Computed values

As measured, SnO2 (P42/mnm) has a band gap of 3.5 eV (n-type electrode). According to PBE0, rutile SnO2 ((001) plane strained biaxially by +3%) has a calculated Eg of 2.83 eV.
At the WC level, antiperovskite Sc3SnC shows a calculated Eg of 0.00 eV.
According to PBE, tetragonal RhAuPb4 intermetallic (I422) ([110] axis strained uniaxially by +0.8%) has a calculated Eg of 0.00 eV.
At the PBEsol level, orthorhombic CuAs2 (copper arsenide) (Pnnm) shows a calculated Eg of 0.00 eV.
At the HSE06@PBE level, hexagonal WSeTe (P63mc) shows a calculated Eg of 1.05 eV.
At the HSE06 level, rhombohedral Sb2Se2Te (R-3m) ((0001) plane strained biaxially by +1%) shows a calculated Eg of 0.40 eV.
At the PBEsol level, tetragonal ordered W0.75Mo0.25O3 (P4mm) ((001) plane strained biaxially by -2%) (remark: doubtful: the gap is so narrow that the bands may be crossed or inverted) shows a calculated Eg of 0.14 eV.
According to PBEsol+D3, tetragonal K2Mg2SbBi (P4mm) has a calculated Eg of 0.96 eV.